Computed values

Li10SiP2Se12 (P42mc), +1% uniaxial strain along [100], other dimensions held
functional: GGA-PBEsol
remark: doubtful
hole mass (harmonic mean over directions): 1.747 m_e

Mo1 Se1 Te1 (#186)
functional: r2SCAN meta-GGA
hole mass (harmonic mean over directions): 1.060 m_e